DFT results

HSE06//r2SCAN+rVV10 run on Ge(111), with one H on each top Ge atom, after replacing 4.8 H per nm² by F, removal of one surface atom as GeF2(g), 1.25 nm² cell (remark: not checked against measurements; an upper bound) finished: minimum removal energy over the sites sampled, any ligands coming from the surface = 3.26 eV
r2SCAN+rVV10 run on rearranged bare monoclinic ZrO₂(001) after adsorption of 2.8 HBr/nm², removal of one surface atom as H2O(g), 1.07 nm² cell (remark: not checked against measurements; a rebuilt layer, which a real surface needn't reach; an upper bound) finished: minimum removal energy over the sites sampled, any ligands coming from the surface = 2.05 eV
rev-vdW-DF2//r2SCAN+rVV10 run on hydroxylated α-Al2O3(1-102), with 4.1 terminal OH and 4.1 bridging OH per nm², after adsorbing 0.8 HCl per nm², removal of one surface atom as H2O(g), 1.22 nm² cell (remark: not checked against measurements; an upper bound; the starting surface has a lower form) finished: minimum removal energy over the sites sampled, any ligands coming from the surface = 1.67 eV
RPBE//r2SCAN+rVV10 run on F-adsorbed Si(100) (θ = 13.5 F/nm², clean starting surface: p(2×2), buckled dimers), removal of one surface atom as SiF3(g), 1.18 nm² cell (remark: not checked against measurements; a rebuilt layer, which a real surface needn't reach; an upper bound) finished: minimum removal energy over the sites sampled, any ligands coming from the surface = 2.32 eV